[DFT-r2SCAN] F on O's site in amorphous In-Zn oxide (In:Zn = 5:1), charge +1, as a fluoride ion, with F bonded to Zn at 2.07 Å, In at 2.18 Å (remark: a learned potential made the glass; it settled at another place or with other bonds): harmonic frequency of the defect's highest localized mode with the host clamped = 338 cm^-1, net Bader charge of that fluorine atom = -0.80 e
[DFT-r2SCAN] Cl on O's site in amorphous Ga-Zn oxide (Ga:Zn = 1:1), charge +1, as a chloride ion, with Cl bonded to Zn at 2.30 Å, Ga at 2.56 Å, Zn at 2.77 Å (remark: a learned potential made the glass): harmonic frequency of the defect's highest localized mode with the host clamped = 249 cm^-1, net Bader charge of that chlorine atom = -0.66 e
[DFT-r2SCAN] substitutional N at the O site in a-InGaZnO with In:Ga:Zn = 1:4:1, charge -1, as a nitride ion, with N bonded to Ga at 1.89 Å, Ga at 1.90 Å, Ga at 1.91 Å (remark: a learned potential made the glass): harmonic frequency of the defect's highest localized mode with the host clamped = 711 cm^-1, net Bader charge of that nitrogen atom = -1.63 e
[DFT-r2SCAN] interstitial Cl in amorphous In-Zn oxide (In:Zn = 2:1), charge -1, as a chloride ion, with Cl bonded to Zn at 2.51 Å, In at 2.63 Å, In at 2.71 Å (remark: a learned potential made the glass): harmonic frequency of the defect's highest localized mode with the host clamped = 232 cm^-1, net Bader charge of that chlorine atom = -0.67 e